[MS-PBEl] CaYPd6Au4 (Immm, orthorhombic): V/N = 18.6 A^3/atom
[PET-OMat-S (machine-learned potential)] La2NiTe (R-3m, rhombohedral): Hill shear modulus = 13.02 GPa, isotropic Young's modulus in the Voigt–Reuss–Hill (VRH) scheme = 35.91 GPa, elastic tensor component C11 = 64.91 GPa, elastic tensor component C12 = 41.71 GPa, elastic tensor component C13 = 37.53 GPa, elastic tensor component C33 = 83.65 GPa
[PBEsol] Zn2AlBiO6 (R3, rhombohedral): frequency of the lowest Γ-point optical mode (negative values denote imaginary frequencies) = 105.6 1/cm
[PBEsol] CoAu2AgIn (P3m1, trigonal): N(E) within ~0.2 eV of EF = 0.874 states/eV per atom, spin polarisation of the electronic states near the Fermi level = -52.23 %, Hill shear modulus = 24.24 GPa, isotropic Young's modulus in the Voigt–Reuss–Hill (VRH) scheme = 68.14 GPa, elastic tensor component C11 = 158.3 GPa, elastic tensor component C12 = 124.0 GPa
[PET-MAD-S 1.6 (machine-learned potential)] Y2ScInN4 (P4/mmm, tetragonal): frequency of the lowest Γ-point optical mode (negative values denote imaginary frequencies) = -81.18 1/cm
[r²SCAN+rVV10] Mo2STe3 (P-3m1, trigonal), under biaxial strain of -1% in the (0001) plane: V/N = 23.3 A^3/atom
[HSE06] SrGeTa2O8 (C2/m, monoclinic): calculated lowest direct band-gap energy E_dir = 6.191 eV
[PET-MAD-S 1.6+D3(BJ) (machine-learned potential)] Hg3ZnSeTe3 (Pmm2, orthorhombic): E_f = -0.30 eV/atom